First-principles data

transition-state theory on r²SCAN+rVV10 predicts that the reaction [C4H9S]* + HfCpCl3 → Cl* + [C4H9S]Hf(C5H5)Cl2 (HfCpCl3 = trichloro(cyclopentadienyl)hafnium) at a full inhibitor layer of butanethiol (bound by BuSH + OH* → C4H9S* + H2O; 3.3 per nm²) on amorphous HfO2 with 6.7 OH per nm² (1.19 nm² cell, gas at 10 Pa) (remark: not checked against measurements; from a constrained structure, not a true saddle; in the adsorbed product the ligand only bridges to the surface; one patch of a glass that a learned potential made; the constraint may raise the top; the products lie above the transition state; with estimated vibrations) has a log10 of the net rate per site in s⁻¹, ignoring competing reactions (150 °C) of -0.5, a log10 of the net rate per site in s⁻¹, ignoring competing reactions (250 °C) of 0.1 and a log10 of the net rate per site in s⁻¹, ignoring competing reactions (350 °C) of -0.2.
transition-state theory on r²SCAN+rVV10 gives the reaction [C7H5O2]* + Hf(NMe2)4 → NMe2* + [C7H5O2]Hf(NMe2)3 (Hf(NMe2)4 = tetrakis(dimethylamido)hafnium) at a full inhibitor layer of benzoic acid (bound by PhCOOH + NH2* → C7H5O2* + NH3; 4.3 per nm²) on amorphous Si3N4 with 4.3 NH2 and 4.3 NH per nm² (1.16 nm² cell, gas at 10 Pa) (remark: not checked against measurements; from a constrained structure, not a true saddle; its edge-sharing tetrahedra may be unusually reactive; one patch of a glass that a learned potential made; the slab has a lower form; with estimated vibrations) a log10 of the prefactor of the reaction from the adsorbed state in s⁻¹ (250 °C) of 8.6 and a log10 of the rate constant of the reaction from the adsorbed state in s⁻¹ (250 °C) of -84.0.
transition-state theory on rev-vdW-DF2//r²SCAN+rVV10 predicts that the reaction RuO4 → RuO3* + O* at a full inhibitor layer of (dimethylamino)dimethyl(octyl)silane (bound by SiMe2(nOct)(NMe2) → SiC12H28N* + ½ H2; 1.1 per nm²) on clean TiN(100) (lateral cell area 1.78 nm², under 10 Pa of gas) (remark: not checked against measurements; from a constrained structure, not a true saddle; other bonds change too; with estimated vibrations) has a log10 of the net rate per site in s⁻¹, ignoring competing reactions (150 °C) of 4.3, a log10 of the net rate per site in s⁻¹, ignoring competing reactions (250 °C) of 4.3 and a log10 of the net rate per site in s⁻¹, ignoring competing reactions (350 °C) of 4.2.
transition-state theory on optB88-vdW//r²SCAN+rVV10 gives SiCl4 adsorbed on Si0.5Ge0.5(100)(2×1) at 1 ML Cl coverage (one Cl on each dimer atom) (1.22 nm² surface unit cell) (remark: not checked against measurements; one random arrangement of the alloy) a log10 of the rate constant of molecular desorption in s⁻¹ (150 °C) of 12.3 and a log10 of the rate constant of molecular desorption in s⁻¹ (250 °C) of 13.0.